Calculations on Na₄GeSe₄·14H₂O (C2, no. 5) with r²SCAN + spin-orbit coupling yield a split-off energy Δso of 0.15 eV, a hole-band spin splitting of 55 meV and a spin splitting of the conduction band of 0.00 meV.
Calculations on Cu3(PO4)2 (P-1) with DFT-r2SCAN yield an elastic constant C11 of 172 GPa, an elastic constant C12 of 53.7 GPa, an elastic constant C13 of 63.5 GPa, an elastic constant C22 of 114 GPa, an elastic constant C23 of 53.9 GPa and an elastic constant C33 of 204 GPa.
Calculations on ZrNb₄S₈ (P6₃/mmc, no. 194) with DFT-r2SCAN yield a zirconium electric field gradient (Vzz) of -9.92 ×10²¹ V/m², an EFG asymmetry (Zr) of 0.00, an abs(CQ) for Zr of 42.2 MHz and a highest-frequency Zr NQR line of 12.7 MHz.
Calculations on BaPt₄In₆ (I-42m, no. 121) with DFT-r2SCAN yield a G of 50.4 GPa, an elastic modulus of 129 GPa, a Poisson coefficient of 0.28, a volumetric mass density of 10.5 g/cc, a K of 97.8 GPa and an elastic anisotropy index Aᵁ of 0.15.
With DFT-r2SCAN, we obtain for Ca₃TeO₆ (P2₁/c, no. 14) a calculated minimum vertical band gap in the presence of SOC of 4.62 eV.
Calculations on ZrTi₂Ga (P4/mmm, no. 123) with DFT-r2SCAN yield a real part of the dielectric function at 633 nm of 1.6 and an imaginary part of the dielectric function at 633 nm of 24.
With DFT-r2SCAN, we obtain for Ir₃ZnIn₂ (P4/mmm, no. 123) a DOS at EF of 0.20 per eV per atom.
With r²SCAN+rVV10, we obtain for KAgCl2 (P21/c) a hole mass mh at 3 degrees from [10−1] of 2.6 m₀, a hole mass along the b-axis of 2.7 m₀ and a hole mass mh at 3 degrees from [101] of 6.3 m₀.